According to PBEsol on HSE06 geometries, Au on Hf's site in HfZrO4 (space group Pc) (polar orthorhombic phase, Hf and Zr in alternate (001) planes, charge -2, spin 1/2, about C1 symmetry, nucleus: Zr with 7 O at 2.05 to 2.23 Å, 3.44 Å from the atom with the most spin) (remark: hardly checked against measurements for such a metal; the isotropic part is numerically unsure by about 3 MHz; the isotropic part lacks core polarization) has an isotropic hyperfine parameter a for zirconium-91 of 2.98 MHz.

At the PBEsol at r2SCAN's lattice level, a Cd–H defect pair (Cd_In–H_i) in InP (C3v-symmetric defect, net charge 0) shows a d(H–P) at the defect (64-atom host supercell, 1 k-point) of 1.434 Å.

According to a mean-field microkinetic model on r2SCAN+rVV10//rev-vdW-DF2 (worse than guessing on published processes), thermal (non-plasma) ALD of MoSi2 on the Mo/Si-terminated tetragonal MoSi2(110) surface, MoOCl4 first, then SiH3CH3 (doses: 10 Pa for 2 s then 100 Pa for 10 s, with 5 s purges) (remark: this model missed its lab check; some by-products' volatility is assumed; no growth of MoSi2, with solid SiO2 favoured; that may be false, as this functional puts deposition too far uphill) has a net Mo GPC at 100 °C of 0.00 atoms/nm², a net Si GPC at 100 °C of 0.00 atoms/nm², a net Mo GPC at 200 °C of 0.00 atoms/nm², a net Si GPC at 200 °C of 0.00 atoms/nm², a net Mo GPC at 300 °C of 0.00 atoms/nm² and a net Si GPC at 300 °C of 0.00 atoms/nm².

According to DFT-PBEsol, 2D NbOI2 (monolayer, NbOI2 prototype) (biaxial strain: +4%, starting geometry for relaxation: polar) (remark: the same calculation in r2SCAN+rVV10 missed its lab check) has a polar displacement of the metal atoms along the metal–oxygen chains of 0.210 Å.

At the LAK on r2SCAN geometries level, an O atom (bonded to 4 In; 3.85 Å from the defect) at interstitial H (charge +1; as a hydroxyl; nearest metals Ga at 2.4 Å, In at 2.6 Å, Ga at 2.7 Å, Ga at 3.1 Å and Ga at 3.2 Å) in non-crystalline In–Ga–Zn oxide with [In]:[Ga]:[Zn] = 3:2:1 (remark: such values missed their lab check; a learned potential made the glass; includes a lasting rearrangement of the glass) shows a ¹⁷O quadrupolar coupling constant C_Q of 2.03 MHz.

According to HSE06 ΔSCF on r2SCAN+rVV10 geometries, an O atom (bonded to Mo) of intact adsorbed MoOCl4 on clean Ge(100)-p(2×2) with buckled dimers (at a coverage of 0.78/nm²) (remark: its lab check passed, but had no case like this; at best metastable, as a reacted form is lower; less sure, as electrons probably drifted into a level that the hole pulls down) has an O 1s BE (vs. E_vac of the adsorbate-free surface, one-point calibration to experiment) of 536.52 eV.

According to DFT-HSE06, an Y–H defect pair (Y_Hf–H_i) in o-HfO2 (space group Pca21, no. 29) (ground-state structure at each charge state q) (remark: not checked against measurements) has a hydrostatic strain-induced shift in formation energy for charge state q = -2 at ΔV/V = -1.5%, with EF at the valence band maximum of 208 meV, a hydrostatic strain-induced shift in formation energy for charge state q = -2 at ΔV/V = +1.5%, with EF at the valence band maximum of -192 meV, a formation energy at -2% (001) biaxial strain relative to the unstrained crystal, charge state -2, Fermi level at the valence band maximum of 141 meV, a formation energy at +2% (001) biaxial strain relative to the unstrained crystal, charge state -2, Fermi level at the valence band maximum of -181 meV, a formation energy change ΔE_form at the VBM for defect charge -2 (uniaxial stress ∥ [100], -1% strain) of -16 meV and a formation energy change ΔE_form at the VBM for defect charge -2 (uniaxial stress ∥ [100], +1% strain) of 15 meV.

According to PBEsol on rescaled r2SCAN geometries, one C atom captured by the Ta monovacancy in hexagonal TaSi2 (space group P6222, no. 180) (C coordinated by 4 Si, vacancy formation energy included, C from CH4 releasing H2, removed Ta referenced to elemental Ta) (remark: not checked against measurements) has a heat of solution without zero-point correction of 7.01 eV and a solution energy including r2SCAN zero-point energy of 6.47 eV.